Computed values

compound  system  theory  remark  gas-phase electronic energy component of the Gibbs free energy of activation at 25 °C [kJ mol⁻¹]  solvation part of ΔG_act (continuum model, T = 25 °C) [kJ mol⁻¹]  zero-point energy contribution to the Gibbs free energy of activation at 25 °C [kJ mol⁻¹]  thermal contribution to the activation enthalpy (excluding zero-point energy) at 25 °C [kJ mol⁻¹]  -TΔS term in the Gibbs free energy barrier at 25 °C [kJ mol⁻¹]
HCl-induced Si–Si bond scission in the silicon model cluster Si(OH)3–SiH3 in the aqueous phase  microsolvated by 3 additional H2O, c(preassociated etchant) = 1 mol/L, direct path without an adduct  ωB97M-V/SMD//B3LYP-D4  this method missed its lab check  49.7  25.9  -1.2  3.4  42.9
attack by H2O2, with retention of its O–O bond, that ruptures the Si–O bond of a Si(OH)2F-OSi(OH)3 cluster representing SiO2 in aqueous medium  1 M etchant, 3 more waters treated explicitly, associative channel  ωB97M-V/SMD//B3LYP-D4  this method missed its lab check  -18.6  24.8  10.0  -4.1  63.8
aqueous cleavage of the Si-O bond of Si(CH3)3-OSi(OH)3 (a cluster model of a silylated oxide or low-k film) by water (helped by ethylenediamine)  1 M etchant, 3 more waters treated explicitly, associative channel  ωB97M-V/SMD//B3LYP-D4  this method missed its lab check  83.2  -57.6  7.1  -1.0  57.3
Ge–H bond-breaking reaction between HF and the GeH(GeH3)2–H cluster model of Ge in water  1 further explicit water, etchant at 1 mol/L, direct path with no adduct  ωB97M-V/SMD//B3LYP-D4  this method missed its lab check; ωB97M-V's barriers for Ge and SiGe are far above those from measured etch rates  230.4  -100.7  -9.9  2.9  37.2
solution-phase oxidation by HO2⁻ of the Ge–Si linkage in GeH(SiH3)2–SiH3 (a cluster mimicking SiGe, with water as solvent)  stepwise oxidation mechanism, 3 additional explicit waters, etchant concentration 1 mol/L  ωB97M-V/SMD//B3LYP-D4  this method missed its lab check; ωB97M-V's barriers for Ge and SiGe are far above those from measured etch rates  -77.4  74.0  0.1  5.3  38.7
Si–Si bond cleavage in SiH(SiH3)(OH)-SiH3 (a cluster model of silicon) via acid hydrolysis with aqueous H3O⁺  1 M etchant, 3 more waters treated explicitly, associative channel  ωB97M-V/SMD//B3LYP-D4  this method missed its lab check; probably too high, as the hydronium must stay beside the bond  225.8  -140.7  9.5  -6.6  65.2
aqueous cleavage of the Si-O bond of Si(OH)2-O in the ring Si(OH)2O(SiH2O)4 (a cluster model of SiO2) by OH⁻  1 M etchant, 3 more waters treated explicitly, associative channel  ωB97M-V/SMD//B3LYP-D4  this method missed its lab check  36.2  17.0  0.8  -4.7  12.3
HF-mediated Si–N bond scission in the SiCN model cluster Si(NH2)3-NHSi(CH3)3 in water  1 M etchant, 3 more waters treated explicitly, associative channel  ωB97M-V/SMD//B3LYP-D4  this method missed its lab check; probably overstates the barrier, as another protonated group would leave first; ωB97M-V's Si-N barriers are far below those from measured etch rates  37.0  21.1  -7.5  -3.9  8.0
acid hydrolysis of the Si–N bond in the silicon nitride cluster model Si(NH2)2(OH)-NHSiH3 by H3O⁺ in aqueous solution  1 M etchant, 3 more waters treated explicitly, associative channel  ωB97M-V/SMD//B3LYP-D4  this method missed its lab check; probably overstates the barrier, as another protonated group would leave first; ωB97M-V's Si-N barriers are far below those from measured etch rates  85.1  -15.8  -14.3  -5.2  10.6
hydrolysis of the Si–Ge bond in the SiGe cluster model Si(GeH3)2F-GeH3 by H2O in aqueous solution  associative mechanism, in pure water, 3 extra water molecules treated explicitly  ωB97M-V/SMD//B3LYP-D4  this method missed its lab check; ωB97M-V's barriers for Ge and SiGe are far above those from measured etch rates  95.5  -61.0  0.8  -1.1  47.3
the aqueous cleavage of the Sn-O bond of Sn(OH)3-OSn(OH)3 (a cluster model of SnO2) by HF  no further explicit waters, etchant at 1 mol/L, a path on which the metal first binds the new group  ωB97M-V/SMD//B3LYP-D4  this method missed its lab check; the metal has fewer neighbors than in many solids, so may react far more easily than its film; the metal may hold too few waters; ωB97M-V's barriers on metals are below measured ones; forms with a further bridge, which can be much lower, were left out  52.0  26.4  -12.2  -1.1  1.4
the aqueous oxidation of the Ge-Si bond of Ge(SiH3)(OH)2-SiH3 (a cluster model of SiGe) by H2O2  1 further explicit water, etchant at 1 mol/L, multistep oxidation  ωB97M-V/SMD//B3LYP-D4  this method missed its lab check; ωB97M-V's barriers for Ge and SiGe are far above those from measured etch rates  10.7  26.6  9.1  -3.8  56.4